DFT results

- tetragonal ScRu2Al2 in P4/mbm, tetragonal: DFT-r2SCAN electronic DOS at the Fermi energy 0.34 per eV per atom